{"compound": "NiScGa15Sn7O40", "space_group": "Pm", "method": "r²SCANh", "calculated electronic band gap [eV]": 2.58}
{"compound": "Ca3Ag8NiV16O48", "space_group": "P4", "method": "r²SCANh", "calculated electronic band gap [eV]": 2.38}
{"compound": "Heusler Pd₂HfSn", "method": "DFT-r2SCAN", "calculated electronic band gap [eV]": 0.00}
{"compound": "GdSb₁₇As₆TeS₃₅", "space_group": "P1, No. 1", "method": "DFT-HSE06", "calculated electronic band gap [eV]": 1.78}
{"compound": "Si₂(CN₂)₃", "space_group": "R3̄c, No. 167", "method": "DFT-HSE06", "calculated electronic band gap [eV]": 4.65}
{"compound": "KLa2AuO4", "space_group": "P-3m1", "method": "DFT-HSE06", "calculated electronic band gap [eV]": 4.04}
{"compound": "ε-Bi₂O₃", "method": "DD-RSH-CAM with spin-orbit coupling", "calculated electronic band gap [eV]": 3.86, "experiment": "Bi2O3 (α, monoclinic, P21/c): band gap 2.85 eV"}
{"compound": "CaHf(PO₄)₂", "space_group": "Pnma, No. 62", "method": "DFT-HSE06", "calculated electronic band gap [eV]": 7.11}